First-principles data

## Si$_{0.5}$Ge$_{0.5}$(100)-(2×1) bearing one H on each dimer atom, following adsorption of 3.3 HCl per square nanometre, removal of one surface atom as GeH2(g), 1.23 nm² cell
RPBE//r2SCAN+rVV10 results
remark: not checked against measurements; a rebuilt layer, which a real surface needn't reach; an upper bound; one random arrangement of the alloy
lowest removal energy found among the sites, with any ligands supplied by the surface: 1.72 eV

## isolated neutral H–Al atom pair, lowest electronic state found, head-on collision, by centre-of-mass energy
scalar-relativistic CCSD(T) results
remark: not checked against measurements
distance of closest approach at 1000 eV: 0.1048 angstrom

## O at the Σ7 (321)[-111] symmetric tilt grain boundary in bcc W, one solute atom per 0.94 nm²
r²SCAN results
remark: not checked against measurements
E$_{FS}$^seg (interstitial site in bulk W, solute unmoved by the cleavage, negative = binding): -5.51 eV

## bare Ir(111), C atom (bonded to 2 C and N, and to Ir of the surface) of intact adsorbed aniline, coverage 0.98 per nm²
PBEsol ΔSCF on r2SCAN+rVV10 geometries results
remark: not checked against measurements
core-level C 1s binding-energy shift (relative to C bonded to N and 2 C in gaseous aniline, after adding the adsorbate-free surface's work function): 0.11 eV

## otherwise H-terminated Si(001)-2×1, band of the twist of GeH2 bonded to two Si (mixed with the wag of GeH2 bonded to two Si; one mode per cell) at the reacting site before the step Cl* + H* → HCl(g) (with one atom from each of two neighbouring top atoms that aren't dimerised (GeH-Cl and GeH-H); each site atom also has an outer H), 2.4 nm² cell
r2SCAN+rVV10 results
remark: not checked against measurements; this method's intensities are noisy on Si and Ge, and weak ones by twofold or more
IR intensity per cell with the field normal to the surface: 0.0 km/mol

## interstitial oxygen in low-density amorphous InGaZnO$_4$ (5.53 g/cm³), at a site where it rests at charge 0 as a peroxide ion, with O bonded to In at 2.29 Å, In at 2.29 Å, and O bonded to In at 2.12 Å, In at 2.22 Å, In at 2.31 Å
HSE results
remark: a learned potential made the glass; not checked against measurements, and a related check on crystals missed; a single hole may be bound too weakly; one site in one model
charge-state transition level (0/-1) under the CBM: 1.02 eV
charge-state transition level (-1/-2) under the CBM: 1.42 eV
charge-state transition level (0/-1) referenced to the VBM: 1.35 eV
charge-state transition level (-1/-2) referenced to the VBM: 0.96 eV

## unsupported (110) nanosheet comprising 8 cationic layers of m-Hf$_{0.5}$Zr$_{0.5}$O$_2$ (P21/c), Hf and Zr in alternate planes, 1×2 cell, bare
r2SCAN+rVV10 results
remark: not checked against measurements
average cation Bader charge in cation layer 7 (counted from the surface with the higher vacuum level): 2.64 e
average cation Bader charge in cation layer 8 (counted from the surface with the higher vacuum level): 2.58 e

## monoclinic (P21/c) HfO2 with La on 6.25% of the cation sites and compensating vacancies on 1.56% of the O sites, with the dopants filling adjacent cation planes in turn, normal to the polar phase's c axis, stress-free, Hf30La2O63 cell
r2SCAN+rVV10 results
remark: not checked against measurements
E − E_Pca2_1: -12.6 meV per formula unit

## interstitial O$_2$ molecule in 5:1:6 amorphous In-Ga-Zn oxide (ratio In:Ga:Zn), mean over sites beside voids
HSE results
remark: a learned potential made the glass; not checked against measurements, and a related check on crystals missed
defect correlation energy U_eff: 0.43 eV

## bond scission of adsorbed CH$_3$NHCH that gives CH$_3$NHC* and H* on molybdenum (110)
harmonic transition-state theory on RPBE//rev-vdW-DF2 results
lg(k$_{fwd}$/s⁻¹) at 200 °C: 10.4
lg(k$_{fwd}$/s⁻¹) at 300 °C: 10.9
lg(k$_{fwd}$/s⁻¹) at 400 °C: 11.2
common logarithm of the rate constant of the back reaction in s⁻¹ per site, at 300 °C and unit coverages: 5.2

## the transition state of the gas-phase protolysis WCl5 + HI → WCl4I + HCl, doublet path
ωB97X-D3(BJ) results
magnitude of ν$_{imag}$: 613 1/cm
total Hirshfeld charge of the reactant 1 fragment: -0.08 e
fragment spin population of reactant 1: 0.98

## monoclinic (P21/c) Hf0.5Zr0.5O2 with V on 12.5% of the cation sites and compensating vacancies on 3.12% of the cation sites, stress-free, one quasi-random Zr14Hf13V4O64 cell
GGA-PBEsol results
one third of the trace of the static dielectric tensor at fixed strain: 21.6
smallest eigenvalue of the static ε$_r$ tensor at zero strain change: 17.9
intermediate principal value of the clamped static dielectric tensor: 22.7
largest principal static dielectric constant at fixed strain: 24.3